Computed values

At the r2SCAN+rVV10 level, a free-standing (101) film of 8 cation layers cut from polar orthorhombic (Pca21) ZrO2 (polar axis c, at +3% biaxial strain, with 1 × (OH⁻ added on the positive face and H⁺ added on the negative face) per 39 Å² cell) (remark: not checked against measurements; sensitive to the arrangement of H; the k-mesh can miss a band edge) shows an electron affinity (from the bulk band edge, polarization's positive face) of 3.17 eV and an electron affinity (from the bulk band edge, polarization's negative face) of 1.61 eV.
At the one-shot HSE06 on r2SCAN+rVV10 orbitals and geometries level, a free-standing (-101) slab of monoclinic (P21/c) Hf0.5Zr0.5O2 with 8 cation layers (clean slab, biaxial strain ε = +3%, Hf planes alternating with Zr planes) (remark: not checked against measurements; the k-mesh can miss a band edge) shows an electron affinity (from the bulk band edge, mean of both faces) of 1.73 eV.
At the one-shot HSE06 on r2SCAN+rVV10 orbitals and geometries level, an unsupported (001) nanosheet comprising 6 cationic layers of orthorhombic Pca21-HfO2 (c as the polar axis, O exchanged for F on the negative surface and F⁻ adsorbed on the positive surface, 3 of each per 1×2 cell of area 52 Å²) (remark: not checked against measurements; it may have no barrier to the lower form; only metastable; the k-mesh can miss a band edge) shows an electron affinity (from the bulk band edge, polarization's positive face) of 2.22 eV and an electron affinity (from the bulk band edge, polarization's negative face) of 2.82 eV.